Calculated properties

When LiBrO3 (space group P21) is calculated with r2SCAN+rVV10, the Br 4p electron count per atom (filled states) is 2.5, the centre of gravity of the occupied Br 4p states with respect to the top of the valence band is -5.79 eV, the O 2p electron count per atom (filled states) is 4.8 and the centre of gravity of the occupied O 2p states with respect to the top of the valence band is -2.01 eV.

When Sc3CoAl3Si2 (space group P-62m) is calculated with r2SCAN meta-GGA, the Sc 3d electron count per atom (filled states) is 1.9, the occupied Sc 3d band center relative to the Fermi level is -2.31 eV, the Co 3d electron count per atom (filled states) is 8.0, the occupied Co 3d band center relative to the Fermi level is -1.81 eV, the Al 3p electron count per atom (filled states) is 2.4 and the occupied Al 3p band center relative to the Fermi level is -3.84 eV.

When BaPtNpO6 (space group P312) is calculated with r2SCAN meta-GGA, the Ba 5p electron count per atom (filled states) is 5.9, the centre of gravity of the occupied Ba 5p states with respect to the top of the valence band is -10.93 eV, the Pt 5d electron count per atom (filled states) is 7.6, the centre of gravity of the occupied Pt 5d states with respect to the top of the valence band is -3.87 eV, the Np 6d electron count per atom (filled states) is 1.6 and the centre of gravity of the occupied Np 6d states with respect to the top of the valence band is -4.20 eV.

We ran r2SCAN meta-GGA on Ba3Lu4O9 (space group R3) and found that its Ba 5p electron count per atom (filled states) is 5.9, its centre of gravity of the occupied Ba 5p states with respect to the top of the valence band is -11.19 eV, its Lu 5d electron count per atom (filled states) is 1.3, its centre of gravity of the occupied Lu 5d states with respect to the top of the valence band is -2.32 eV, its Lu 4f electron count per atom (filled states) is 14 and its centre of gravity of the occupied Lu 4f states with respect to the top of the valence band is -1.56 eV.